When the (Te_Si–Te_Si) defect complex in Si (charge +1, spin 1/2, about C3v symmetry, nucleus: Si with 3 Si at 2.33 to 2.35 Å and 1 Te at 2.57 Å, 4.88 Å from the atom with the most spin, mean of 3 alike) is calculated with PBEsol on HSE06 geometries (remark: probably depends on the cell's size), the spin-up minus spin-down electron count in the atom's Voronoi cell is 0.012 electrons.

We ran r2SCAN on HSE06 geometries on the (Hᵢ–In_Hf) defect complex in baddeleyite-type HfO₂ (charge -1, spin 1/2, about C1 symmetry, nucleus: Hf with 7 O at 2.04 to 2.24 Å, 3.54 Å from the atom with the most spin) (remark: this charge is never the stable one) and found that its spin-up minus spin-down electron count in the atom's Voronoi cell is 0.013 electrons.

We ran DD-PBE0 on HSE06 geometries on Au_Ga in gallium phosphide (GaP) (charge -1, spin 1/2, about Cs symmetry, nucleus: P with 3 Ga at 2.31 to 2.35 Å and 1 Au at 2.40 Å, 3.85 Å from the atom with the most spin, mean of 2 alike) and found that its spin-up minus spin-down electron count in the atom's Voronoi cell is 0.083 electrons.

We ran PBEsol on HSE06 geometries on Ag on Si's site in 4H-SiC (P63mc) (4H polytype, charge 0, spin 3/2, on the hexagonal site of Si, about C3v symmetry, nucleus: Si with 4 C at 1.85 to 1.88 Å, 3.12 Å from the atom with the most spin, mean of 3 alike) and found that its spin-up minus spin-down electron count in the atom's Voronoi cell is 0.017 electrons.